DFT results

formula	symmetry	system	functional	surface energy [J/m2]	expt.
Th6N5(131) surface	C2/m	-	r²SCAN	1.1	-
Fe2CoSn3(110) surface	Cmmm	-	r²SCAN	0.9	-
ScInS3(311) surface	Fddd	-	r²SCAN	0.5	-
Cu3Au-type MnZn3(110) surface	-	-	r²SCAN	1.3	-
CdAlBiTe(10-14) surface	R3m	-	r²SCAN	0.5	-
Hf3SnO8(11-1) surface	P2	-	r2SCAN+rVV10	1.7	-
Ca2LaGeN(110) surface	P4/mmm	-	r²SCAN	0.8	-
4H-Ag	P63/mmc	(20-23) surface	r²SCAN	1.0	Ag (Fm-3m): mean surface energy 1.14 J/m² (crystal-vapor)
γ-BaAlF5(120) surface	-	-	r2SCAN+rVV10	0.6	-
Hf2MoAl3(11-23) surface	R-3m	-	r²SCAN	2.0	-
YCo4B(11-22) surface	P6/mmm	-	r²SCAN	2.1	-
orthorhombic SrNbO3(101) surface	-	-	r²SCAN	1.4	-